formula & case & theory & remark & result \\
\hline
aqueous cleavage of the Ga-O bond of Ga(OH)2(H2O)-OSn(OH)3 (a cluster model of an oxide of In, Ga, Zn or Sn, such as IGZO or ITO) by H2O2 (keeping its O-O bond) & microsolvated by 3 extra waters, 1 mol/L etchant, direct reaction without forming an adduct, not the most favorable path found & LC-ωPBE-D3(BJ)/SMD//B3LYP-D4 & this method missed its lab check; the metal has fewer neighbors than in many solids, so may react far more easily than its film; the metal may hold too few waters; ωB97M-V's barriers on metals are below measured ones; forms with a further bridge, which can be much lower, were left out & Δ‡G at 25 °C (greatest increase from the reactants or any preceding local minimum) 47.4 kJ mol⁻¹ \\
the aqueous cleavage of the Ge-O bond of Ge(OH)3-OSiH3 (a cluster model of SiGe's oxide) by HF & no further explicit waters, etchant at 1 mol/L, an alternative to the lowest path found, associative path & LC-ωPBE-D3(BJ)/SMD//B3LYP-D4 & this method missed its lab check & Δ‡G at 25 °C (greatest increase from the reactants or any preceding local minimum) 80.8 kJ mol⁻¹ \\
aqueous Ga–P oxidation reaction between H$_{2}$O$_{2}$ and the Ga(OH)$_{2}$(H$_{2}$O)–PH$_{2}$ molecular cluster model of GaP & microsolvated by 3 additional H2O, c(etchant) = 1 mol/L, oxidation in multiple steps & DLPNO-CCSD(T)/CBS//B3LYP-D4 plus ωB97M-V/SMD solvation & this method missed its lab check; the metal has fewer neighbors than in many solids, so may react far more easily than its film; the metal may hold too few waters; ωB97M-V's barriers on metals are below measured ones & Δ‡G at 25 °C (greatest increase from the reactants or any preceding local minimum) 83.9 kJ mol⁻¹; per-bond log10 TST rate (rate in s⁻¹) for 1 M etchant at T = 25 °C -1.9 \\
the aqueous cleavage of the Si-N bond of Si(OH)3-NHSiH3 (a cluster model of silicon nitride) by acid hydrolysis with H3O⁺ & 4 further explicit waters, etchant at 1 mol/L, associative path & PBE0-D3(BJ)/SMD//B3LYP-D4 & this method missed its lab check; ωB97M-V's Si-N barriers are far below those from measured etch rates & Δ‡G at 25 °C (greatest increase from the reactants or any preceding local minimum) 35.5 kJ mol⁻¹; per-bond log10 TST rate (rate in s⁻¹) for 1 M etchant at T = 25 °C 6.6 \\
aqueous cleavage of the Si-Ge bond of SiH2-Ge on an edge of a ten-atom cage cut from silicon and capped with H, as on a (100) face, with Si elsewhere (a cluster model of SiGe) by F⁻ & microsolvated by 3 extra waters, 1 mol/L etchant, associative route & PBE0-D3(BJ)/SMD//B3LYP-D4 & this method missed its lab check; ωB97M-V's barriers for Ge and SiGe are far above those from measured etch rates & Δ‡G at 25 °C (greatest increase from the reactants or any preceding local minimum) 93.9 kJ mol⁻¹; per-bond log10 TST rate (rate in s⁻¹) for 1 M etchant at T = 25 °C -3.7 \\
H$_{2}$O$_{2}$-induced Ge–Si bond oxidation with F⁻ participation in aqueous medium for a cluster mimicking SiGe (GeH(SiH$_{3}$)$_{2}$-SiH$_{3}$) & 3 further explicit waters, etchant at 1 mol/L, its parts already together, a second alternative to the lowest path found, multistep oxidation & r2SCAN-D4/SMD//B3LYP-D4 & this method missed its lab check; ωB97M-V's barriers for Ge and SiGe are far above those from measured etch rates & Δ‡G at 25 °C (greatest increase from the reactants or any preceding local minimum) 71.0 kJ mol⁻¹ \\
the aqueous cleavage of the In-N bond of In(NH2)2(NH3)-NHIn(NH2)2(NH3) (a cluster model of InN) by acid hydrolysis with H3O⁺ & 3 further explicit waters, etchant at 1 mol/L, hydrolysis & r2SCAN-D4/SMD//B3LYP-D4 & this method missed its lab check; the metal has fewer neighbors than in many solids, so may react far more easily than its film; the metal may hold too few waters; ωB97M-V's barriers on metals are below measured ones; forms with a further bridge, which can be much lower, were left out & Δ‡G at 25 °C (greatest increase from the reactants or any preceding local minimum) 75.9 kJ mol⁻¹; per-bond log10 TST rate (rate in s⁻¹) for 1 M etchant at T = 25 °C -0.5 \\
Si-N cleavage reaction in silicon nitride wet etching by aqueous OH⁻ (model cluster SiF$_{3}$-NHSiF$_{3}$) & extra explicit waters: 3, etchant: 1 M, mechanism: associative, path: alternative to the lowest found & r2SCAN-D4/SMD//B3LYP-D4 & this method missed its lab check; ωB97M-V's Si-N barriers are far below those from measured etch rates & Δ‡G at 25 °C (greatest increase from the reactants or any preceding local minimum) 71.5 kJ mol⁻¹ \\
the aqueous cleavage of the Si-O bond of SiF3-OHf(OH)3 (a cluster model of a silicate of Hf) by OH⁻ & 3 further explicit waters, etchant at 1 mol/L, associative path & ωB97M-V/SMD//B3LYP-D4 & this method missed its lab check; the metal has fewer neighbors than in many solids, so may react far more easily than its film; the metal may hold too few waters; forms with a further bridge, which can be much lower, were left out & Δ‡G at 25 °C (greatest increase from the reactants or any preceding local minimum) 44.3 kJ mol⁻¹; per-bond log10 TST rate (rate in s⁻¹) for 1 M etchant at T = 25 °C 5.0 \\
breaking of the In-P bond in a cluster model of InP, In(OH)$_{2}$(H$_{2}$O)-PH$_{2}$, on reaction with HF in the aqueous phase & pathway with the entering group first bound to the metal, at 1 M etchant with 6 more explicit waters & PBE0-D3(BJ)/SMD//B3LYP-D4 & this method missed its lab check; the metal has fewer neighbors than in many solids, so may react far more easily than its film; the metal may hold too few waters; ωB97M-V's barriers on metals are below measured ones & Gibbs free energy barrier at 25 °C (largest rise from the reactants or any preceding minimum, including off-path minima) 88.0 kJ mol⁻¹; per-bond log10 TST rate (rate in s⁻¹) for 1 M etchant at T = 25 °C -2.6 \\
reaction of the WO$_{3}$ model cluster WO$_{2}$(OH)-OWO$_{2}$OH with two molecules of HF in water that breaks the W–O bond & 1 M pre-complexed etchant, +3 explicit H2O, new metal-ligand bond forms first & ωB97M-V/SMD//B3LYP-D4 & this method missed its lab check; the metal has fewer neighbors than in many solids, so may react far more easily than its film; the metal may hold too few waters; ωB97M-V's barriers on metals are below measured ones; forms with a further bridge, which can be much lower, were left out & Δ‡G at 25 °C (greatest increase from the reactants or any preceding local minimum) 55.3 kJ mol⁻¹; log10 of the per-bond transition state theory rate in s⁻¹ at 25 °C with 1 M preformed etchant complex 3.1 \\
the aqueous cleavage of the Sn-O bond of Sn(OH)3-OSn(OH)3 (a cluster model of SnO2) by OH⁻ & 3 further explicit waters, etchant at 1 mol/L, hydrolysis & r2SCAN-D4/SMD//B3LYP-D4 & this method missed its lab check; the metal has fewer neighbors than in many solids, so may react far more easily than its film; the metal may hold too few waters; ωB97M-V's barriers on metals are below measured ones; forms with a further bridge, which can be much lower, were left out & Δ‡G at 25 °C (greatest increase from the reactants or any preceding local minimum) 45.4 kJ mol⁻¹; per-bond log10 TST rate (rate in s⁻¹) for 1 M etchant at T = 25 °C 4.8 \\